With PBE, we obtain for IrHfSi [I41md] a magnetic moment of 0.00 μB per atom.
With r2SCAN, we obtain for LiZnI6Br [P1] a magnetic moment of 0.00 μB per atom.
Calculations on LaGeB [I41md] with r2SCAN yield a magnetic moment of 0.00 μB per atom.
With r²SCAN+rVV10, we obtain for rock-salt lanthanum monoarsenide a magnetic moment of 0.00 μB per atom.